Simulation summary

orthorhombic ordered PbS0.8Se0.2 (No. 71), P_S (site 2 of 2), dopant: P, 12.5%; r²SCAN; lattice constant a: 4.218 Å; b-axis lattice constant: 5.990 Å; c: 21.30 Å; ⟨d_NN⟩ (dopant site, 6-fold coordination): 2.913 Å; change in cell volume per atom: -1.206 %
Pt2Mo-type VNi2 (100) (No. 71), 7.5 Å thick; rev-vdW-DF2 (remark: doubtful: it includes the strain energy of another functional's geometry); surface energy γ: 2.9 J m⁻²
rhombohedral GaBAs2 (No. 160); RPBE; calculated E_g^dir: 0.281 eV
monoclinic ScInSi2O7 (No. 5); SevenNet-0 (machine-learned potential); formation enthalpy: -2.7 eV per atom
trigonal SnSi5C6 (No. 156), B_Si (site 1 of 5), 1/15 substitution; r²SCAN (remark: doubtful: it includes the strain energy of another functional's geometry); energy of substitution: 2.2 eV
hexagonal Co2AsI (11-20) (No. 187), 9.0 Å thick; BLYP; electron work function: 4.1 eV
trigonal InGa2As2Sb (No. 156), Te_As (next to 1 Ga and 3 In), dopant: Te, 25%; RPBE; DOS near E_F (about ±0.4 eV): 0.261 states/eV per atom
NbMo2ReS8 (Pm); PET-MAD-S 1.6+D3(BJ) (machine-learned potential); cell volume per atom: 18 Å³ per atom